DFT results

compound; system; functional; remark; initial-state contribution to the O 1s binding energy shift from the average over O atoms in the defect-free film [eV]; initial-state contribution to the O 1s binding energy shift, referenced to the same atom with no defect present [eV]
low-density amorphous InGaZnO4 (5.24 g/cm³); "O atom (bonded to 1 In, 2 Ga and 1 Zn; 3.07 Å from the defect) at interstitial H (charge -1; as a hydroxyl; nearest metals Zn at 2.5 Å, In at 2.7 Å, In at 2.9 Å, Zn at 3.0 Å and In at 3.4 Å)"; DFT (r2SCAN); "not checked against measurements; a learned potential made the glass; the structure isn't a minimum in HSE06; it may ionize in a larger cell; metals trap two of the electrons, and in HSE06 such forms are almost never as stable as charge +1; without the cell's charged background, about 0.2 eV higher per unit of positive charge; with the core hole its sign may differ"; 0.49; -0.22